DFT results

1. Pd2In3 [P-3m1]: r2SCAN+rVV10 net magnetic moment μ 0.00 μ_B/atom
2. Pr6OsO12 [R-3]: DFT (r2SCAN) (remark: 4f moments left out; the magnetic order is undecided) net magnetic moment μ 0.11 μ_B/atom
3. rock salt magnesium telluride: DFT (r2SCAN) net magnetic moment μ 0.00 μ_B/atom
4. cubic CdNi4Tm [F-43m]: DFT (r2SCAN) (remark: 4f moments left out) net magnetic moment μ 0.11 μ_B/atom
5. orthorhombic InLuO3 [Ibca]: hybrid DFT (HSE06) net magnetic moment μ 0.00 μ_B/atom
6. hexagonal SnHf4C3 [P63/mmc]: DFT (r2SCAN) net magnetic moment μ 0.00 μ_B/atom
7. tetragonal LaAgOS (lanthanum silver oxysulfide) [P4/nmm]: DFT (r2SCAN) net magnetic moment μ 0.00 μ_B/atom
8. cubic MgTb2Se4 [Fd-3m]: DFT (r2SCAN) (remark: 4f moments left out) net magnetic moment μ 0.00 μ_B/atom